Calculated properties

Within DFT-LDA, the (11-20) Co3Si2 surface in #187 (d_slab = 5.6 Å) is found to have a net spin moment of 0.3 Bohr magnetons per atom.
Within r2SCAN+rVV10, L10 NiPt is found to have a net spin moment of 0.6 Bohr magnetons per atom. As measured, NiPt (disordered, Fm-3m) has a saturation moment per atom of 0.25 μB (disordered, vibrating sample magnetometer).
Within PET-OMat-S (machine-learned potential), a neutral Si monovacancy (V_Si) in cobalt disilicide in #139 (-1.2% biaxial (001) strain, 24-atom supercell, Si-rich conditions) is found to have a defect formation enthalpy ΔHf of 2.1 eV.
Substitutional Zn on the Al site (Zn_Al) (next to 4 Ag, 1 Cu and 1 Ni) in NiAg2Cu2Al5 in #8 (1 of 15 replaced) was studied in GGA-PBEsol, where its electronic DOS in a window of about ±0.4 eV centered on the Fermi energy equals 0.259 states/eV per atom.
Within MACE-MPA-0 (machine-learned potential), MgZnO2 in #160 is found to have a heat of formation of -2.2 eV/atom.
Within GGA-PBEsol, SnSi11 in #25 is found to have an average volume per atom of 21 Å3/atom.
stannic oxide in #154 was studied in HSEsol, where its calculated smallest direct gap equals 3.331 eV. Measurements on SnO2 (P42/mnm) find a band gap of 3.5 eV (approximate).
the (001) CdBiS2Cl surface in #62 (d_slab = 12.5 Å) was studied in HSE06@PBE, where its calculated smallest direct gap equals 1.898 eV.
Within GGA-PBE, a neutral C interstitial in CaGa2 in P63/mmc (24-atom cell, Ga-rich) is found to have a defect formation enthalpy ΔHf of 2.3 eV.
ScRh3B in Pm-3m was studied in LAK, where its electronic DOS in a window of about ±0.4 eV centered on the Fermi energy equals 0.521 states/eV per atom.
A neutral Ni monovacancy (V_Ni) in nickel monoxide in #166 (28-atom cell, Ni-rich growth conditions) was studied in GGA-PBEsol, where its defect formation enthalpy ΔHf equals -0.1 eV.
Within DFT-LDA, neutral Li at an interstitial site (Li_i) in NaAgSe in #129 (24-site supercell) is found to have a calculated HOMO-LUMO energy gap ΔEHL of 0.000 eV.